Within r2SCAN + spin-orbit coupling, hexagonal palladium silicide (r2SCAN structure) is found to have a ⟨vF⟩ of 7.62 ×10⁵ m/s.
Within r2SCAN, the Σ19 (331)[1-10] symmetric tilt grain boundary in fcc Rh is found to have a distance from the center of the largest interstitial hole to the nearest nucleus of 2.11 Å.
A C_Al center in wurtzite aluminum nitride (charge -2, spin 1/2, about Cs symmetry, nucleus: Al with 4 N at 1.83 to 1.91 Å, 4.39 Å from the atom with the most spin) was studied in r2SCAN on HSE06 geometries (remark: this charge is never the stable one; the isotropic part lacks core polarization), where its ²⁷Al isotropic hyperfine coupling constant equals 8.27 MHz and its b(²⁷Al) = (A∥ − A_iso)/2 equals 0.76 MHz.
Within transition-state theory on ωB97M-V//r2SCAN+rVV10, the reaction HfCl4 → HfCl3* + Cl* on hydroxylated hexagonal La2O3(0001) (10.0 OH/nm²) (1.20 nm² cell, gas at 10 Pa) (remark: r2SCAN+rVV10 missed its lab check on sticking probabilities; includes a rearrangement of the surface; other bonds change too; the slab has a lower form; the surface has many forms, and lower ones may exist) is found to have an Arrhenius activation energy Ea with the adsorbed state as initial state, T = 250 °C of 0.73 eV, a log10 of the rate constant from the adsorbed state in s⁻¹ at 250 °C of 5.9 and a log10 of the forward rate per site in s⁻¹ at 250 °C, ignoring the reverse reaction of 4.1.
Within r2SCAN+rVV10 with PBEsol's Born charges and ε∞, a periodic (100) heterostructure of rutile-structured TiO2 and ZrO2 (5 and 1 cation planes in turn, stress-free, space group P2, the ideal rutile cell's axes, single domain at 0 K and fixed strain) (remark: this method missed its lab check; the rutile cell can't hold a distortion that may lower it; functionals disagree on how polar it is; the cell is polar, so this may be a frozen ferroelectric's response; undoped rutile TiO2 comes out much too soft) is found to have an out-of-plane εr between E = ±1 MV/cm of 120, an induced dipole moment per unit volume perpendicular to the layers at 1 MV/cm of 10.55 μC/cm² and a volumetric energy density on charging to 1 MV cm⁻¹ perpendicular to the layer planes of 5.31 J/cm³.
C on O's site in β-Ga2O3 (space group C2/m) (on the O site with 3 Ga neighbours at a mean 1.87 Å, net spin 0 μB at charge +2 and 1 μB at charge +1, in a metastable form at charge +2) was studied in HISS (remark: one charge is never the lowest (negative U); a lower electronic state was found; such values missed their lab check), where its full width at half maximum of the emission band at 0 K for electron capture at charge +2 equals 0.62 eV.
a short-circuited SrVO3(001)/HfO2(001)/SrVO3(001) capacitor with a polar Pca2_1 film and SrO-terminated electrodes (8 cation planes thick, cubic perovskite SrVO3 strained to fit the film, abrupt single-domain model, polarization counted from cubic fluorite) was studied in PBEsol on r2SCAN+rVV10 geometries (remark: the same calculation in r2SCAN+rVV10 missed its lab check; the electrode is strained by up to 7.2%; sensitive to spin; includes any change in the interface's bonding), where its Φn(P away from electrode) − Φn(P toward electrode) equals -0.44 eV.
Within HSE06, N on O's site in a stack of amorphous SiO2 between TiN(001) electrodes with 1.7 more O per nm² (1.9 Å from the electrode's outer plane at interface 1, at a site bonded to 2 Si + 1 Ti, 8.6×10¹³ per cm²) (remark: one site in one model; only its sign was checked against measurements) is found to have an electron injection barrier shift (positive = EWF increase) of 0.24 eV.
Within HSE06 on r2SCAN geometries, a Zn atom (neighbours O at 1.91, 1.95 and 1.96 Å; nearest metal Zn at 2.84 Å; 2.03 Å from the defect) at an O vacancy (charge +1; the missing O was bonded to 1 In and 3 Zn; nearest metals Zn at 1.9 Å, Zn at 2.0 Å, Zn at 2.1 Å, In at 2.2 Å and Zn at 3.1 Å) in amorphous In-Zn mixed oxide with a molar In-to-Zn ratio of 1:3 (remark: a learned potential made the glass; it may ionize in a larger cell; this form is never the stable one in HSE06) is found to have a l = 0 component of the spin population in the atom's PAW augmentation sphere of 0.016 electrons, a p contribution to the atom's net spin in its projector augmented-wave (PAW) sphere of 0.025 electrons and an on-site d spin population (PAW sphere) of 0.011 electrons.
Within ωB97M-V//ωB97X-D3(BJ), gaseous RuH2Cl2⁻ (anion of: dichlorodihydridoruthenium) is found to have a ground-state spin multiplicity (2S + 1) of 2.
Within LAK on r2SCAN geometries, an In atom (bonded to 5 O at 2.10 to 2.18 Å) in amorphous In-Ga mixed oxide with a molar In-to-Ga ratio of 3:1 (defect-free, quenched sample 4) (remark: such values missed their lab check, which had only other elements; a learned potential made the glass) is found to have a C_Q(¹¹⁵In) of 143 MHz.
Within r2SCAN, polar orthorhombic (Pca21) HfO2 with Er on 6.25% of the cation sites and compensating vacancies on 1.56% of the O sites ((111) film at 0% biaxial strain, one quasi-random Hf30Er2O63 cell) (remark: not checked against measurements) is found to have a mean static k value at fixed strain of 21.6, an out-of-plane static dielectric constant at fixed strain of 21.4, a mean high-frequency relative permittivity of 4.65, a κ along the long axis a (static, fixed strain) of 19.1, a low-frequency dielectric constant along [010], clamped cell of 23.2 and a clamped static relative permittivity along the polar axis c of 22.7.